beryllium sulfide (space group R3m) / r2SCAN / NN Be–S separation 2.11 Å
magnesium hexafluoroantimonate (space group P-1) / r2SCAN+rVV10 / NN Sb–F separation 1.85 Å / NN Mg–F separation 1.99 Å
ordered Hg₀.₅Cd₀.₅S (space group P-4m2) / r2SCAN+rVV10 / NN Cd–S separation 2.53 Å / NN Hg–S separation 2.55 Å
Ba₂YAlTe₅ (space group Cmc2₁) / r2SCAN+rVV10 / NN Al–Te separation 2.57 Å / NN Y–Te separation 2.99 Å / NN Ba–Te separation 3.43 Å
palladium(II) oxychloride (space group I4₁/amd) / r2SCAN / NN Pd–O separation 2.01 Å / NN Pd–Cl separation 2.34 Å
scheelite lutetium niobate / r2SCAN / NN Nb–O separation 1.88 Å / NN Lu–O separation 2.29 Å
MoN₂F₄ (space group P-1) / r2SCAN+U+rVV10 / smallest nitrogen–nitrogen separation d_min 1.09 Å / NN Mo–F separation 1.88 Å
NaPdPS4 (space group I4/mcm) / r2SCAN / NN P–S separation 2.05 Å / NN Pd–S separation 2.34 Å / NN Na–S separation 3.10 Å
LuSBr (space group Pmmn) / r2SCAN+rVV10 / NN Lu–S separation 2.65 Å / NN Lu–Br separation 2.75 Å
CsGeI3 (space group R3m) / r2SCAN+rVV10 / NN Ge–I separation 2.76 Å / NN Cs–I separation 4.16 Å
BaB₂S₆ (space group Cmce) / r2SCAN / NN B–S separation 1.92 Å / NN Ba–S separation 3.28 Å
Ba3SnSb2O9 (space group P-3m1) / r2SCAN / NN Sb–O separation 2.10 Å / NN Sn–O separation 2.10 Å / NN Ba–O separation 2.96 Å
EuHCl (space group P4/nmm) / r2SCAN / NN Eu–H separation 2.44 Å / NN Eu–Cl separation 3.02 Å
K₃GdV₂O₈ (space group P2₁/m) / r2SCAN / NN V–O separation 1.67 Å / NN Gd–O separation 2.29 Å / NN K–O separation 2.55 Å
ullmannite-type PdSbS / r2SCAN / NN Sb–S separation 2.49 Å / NN Pd–S separation 2.57 Å
palladium(II) bromide (space group C2/c) / r2SCAN+rVV10 / NN Pd–Br separation 2.45 Å
KTl₂MoF₆ (space group Fm-3m) / r2SCAN+U / NN Mo–F separation 2.05 Å / NN K–F separation 2.47 Å / NN Tl–F separation 3.21 Å
IrGe (space group Pnma) / r2SCAN / NN Ir–Ge separation 2.48 Å
gallium(III) sulfide (space group I4₁md) / r2SCAN+rVV10 / NN Ga–S separation 2.22 Å
KPrTe4 (space group P4/nbm) / r2SCAN+rVV10 / smallest tellurium–tellurium separation d_min 2.79 Å / NN Pr–Te separation 3.29 Å / NN K–Te separation 3.61 Å
Mg3ZnO4 (space group Pmmm) / r2SCAN / NN Mg–O separation 2.09 Å / NN Zn–O separation 2.11 Å
CuCoSnS₄ (space group Imma) / r2SCAN / NN Cu–S separation 2.29 Å / NN Co–S separation 2.30 Å / NN Sn–S separation 2.53 Å
Ba₂Cu₂SeSF₂ (space group P4mm) / r2SCAN / NN Cu–S separation 2.42 Å / NN Cu–Se separation 2.53 Å / NN Ba–F separation 2.62 Å
BaSn₃Te₄ (space group Cmmm) / r2SCAN+rVV10 / NN Sn–Te separation 3.15 Å / NN Ba–Te separation 3.38 Å
BaCuP (space group P-6m2) / r2SCAN / NN Cu–P separation 2.41 Å / NN Ba–Cu separation 3.34 Å
CaLaCrTiO₆ (space group Pc) / r2SCAN+U / NN Ti–O separation 1.95 Å / NN Cr–O separation 1.98 Å / NN Ca–O separation 2.37 Å / NN La–O separation 2.40 Å
Mn₂CrSe₆ (space group C2/m) / r2SCAN+rVV10 / NN Mn–Se separation 2.46 Å / NN Cr–Se separation 2.50 Å
ZrCuSiAs (space group P4/nmm) / r2SCAN / NN Cu–As separation 2.50 Å / smallest silicon–silicon separation d_min 2.58 Å / NN Zr–As separation 2.77 Å
CrSn2F6 (space group P-1) / r2SCAN+U+rVV10 / NN Cr–F separation 1.97 Å / NN Sn–F separation 2.15 Å
orthorhombic tantalum nickel selenide / r2SCAN+rVV10 / NN Ni–Se separation 2.33 Å / NN Ta–Se separation 2.55 Å
Zn2GaV3O8 (space group R-3) / r2SCAN+U / NN Zn–O separation 1.97 Å / NN Ga–O separation 1.99 Å / NN V–O separation 2.00 Å
Na₂LiAlP₂ (space group Cmce) / r2SCAN / NN Al–P separation 2.40 Å / NN Li–P separation 2.50 Å / NN Na–P separation 2.95 Å